Simulation summary

Calculations on Ru3BeSi2 (space group I4/mmm) with DFT-r2SCAN yield a volume of 11.8 Å³ per atom.
With r2SCAN+U, we obtain for W2Cl6F (space group P4_2/mmc) a volume of 26.2 Å³ per atom.